Computed values

Sn3Te (P4/mmm) was studied in GGA-PBEsol, where its DOS within ~0.2 eV of EF equals 0.452 states/eV per atom.
The (010) surface of Sc5MoN6 (C2/m) (4.7 Å film) was studied in rev-vdW-DF2, where its DOS within ~0.2 eV of EF equals 0.523 states/eV per atom.
The (100) face of barium nickel silicide (BaNiSi) (P4/nmm) (10.0 Å thin film) was studied in WC, where its DOS within ~0.2 eV of EF equals 0.813 states/eV per atom.
Within HISS, the (001) face of scandium hafnium nitride (Sc2Hf2N3) (C2/m) (10.8 Å thin film) is found to have a DOS within ~0.2 eV of EF of 0.311 states/eV per atom.
Within GGA-PBEsol, the (001) face of Ag-Cu-Al compound Ag2Cu3Al (P2/m) (13.1 Å thin film) is found to have a DOS within ~0.2 eV of EF of 0.290 states/eV per atom.
A thin (110)-oriented layer of Y-Pd-Ni-In compound YPdNiIn (approx. thickness 9 Å, Sn instead of the outermost In) was studied in r²SCAN, where its DOS within ~0.2 eV of EF equals 0.581 states/eV per atom.
Within GGA-PBEsol, the (110) surface of CaPb (P4/mmm) (10.1 Å film) (remark: doubtful) is found to have a DOS within ~0.2 eV of EF of 0.485 states/eV per atom.
Within optB88-vdW, the Nb-Ru compound Nb3Ru (Immm) is found to have a DOS within ~0.2 eV of EF of 0.638 states/eV per atom and a mean carrier speed at the Fermi energy of 5.399 10⁵ m/s.
The (10-11) face of silver telluride (Ag3Te) (P6_3/mmc) (10.6 Å thin film) was studied in r2SCAN+SOC, where its DOS within ~0.2 eV of EF equals 0.163 states/eV per atom.
Within HSE03, the (110) surface of TiIrCoAl (P4mm) (10.6 Å film) is found to have a DOS within ~0.2 eV of EF of 0.322 states/eV per atom.
the Rh-Ag compound RhAg8 (I4/mmm) was studied in N12, where its DOS within ~0.2 eV of EF equals 0.388 states/eV per atom.
The (10-10) surface of Sc4RuZnGa2 (R-3m) (6.7 Å film) was studied in r²SCAN, where its DOS within ~0.2 eV of EF equals 0.610 states/eV per atom.
The (100) face of U-Ir-Sn compound U2Ir2Sn (P4/mbm) (11.4 Å thin film) was studied in DFT-LDA, where its DOS within ~0.2 eV of EF equals 2.429 states/eV per atom, its spin polarization P close to the Fermi level equals 57.30 % and its max. atomic spin moment ms equals 1.823 μ_B.
Within r²SCAN, the (001) face of Nb-Zn-Ga compound NbZnGa (P4/nmm) (13.6 Å thin film) is found to have a DOS within ~0.2 eV of EF of 0.462 states/eV per atom.
Within GAM, the (110) face of Rh-Co compound Rh3Co7 (Amm2) (7.8 Å thin film) is found to have a DOS within ~0.2 eV of EF of 1.060 states/eV per atom, a spin polarization P close to the Fermi level of -71.60 % and a max. atomic spin moment ms of 2.041 μ_B.
A thin (0001)-oriented layer of Ca-Y compound CaY3 (~11 Å thick ({0001} of the parent hexagonal lattice), outermost Ca replaced by La) was studied in GGA-PBEsol, where its DOS within ~0.2 eV of EF equals 1.994 states/eV per atom.
alpha-MoB was studied in r2SCAN+SOC, where its DOS within ~0.2 eV of EF equals 0.321 states/eV per atom.
Within GGA-PBEsol, the (010) face of Ta-Co compound TaCo (Cmcm) (12.4 Å thin film) is found to have a DOS within ~0.2 eV of EF of 1.187 states/eV per atom.
The (100) face of strontium palladium gold arsenide (SrPdAuAs2) (P4/nmm) (6.7 Å thin film) was studied in HSE, where its DOS within ~0.2 eV of EF equals 0.495 states/eV per atom.
Within HSE, the (100) face of Mg-Au-Cu compound MgAuCu2 (I4/mmm) (7.7 Å thin film) (remark: doubtful) is found to have a DOS within ~0.2 eV of EF of 0.268 states/eV per atom.
Within optB88-vdW, the (110) face of ruthenium boride (Ru3B) (Cmcm) (10.6 Å thin film) is found to have a DOS within ~0.2 eV of EF of 0.955 states/eV per atom.
Within GGA-PBEsol, the (110) face of Zr-Pt-Zn compound ZrPt5Zn4 (P4/mmm) (4.1 Å thin film) (remark: doubtful) is found to have a DOS within ~0.2 eV of EF of 0.487 states/eV per atom.
Within PBEsol+SOC, the (100) face of Ga-Al compound Ga8Al3 (C2/m) (12.8 Å thin film) (remark: doubtful) is found to have a DOS within ~0.2 eV of EF of 0.356 states/eV per atom.
The (100) face of V-Sn compound V2Sn (I4/mmm) (6.5 Å thin film) was studied in GGA-PBEsol (remark: doubtful), where its DOS within ~0.2 eV of EF equals 1.090 states/eV per atom.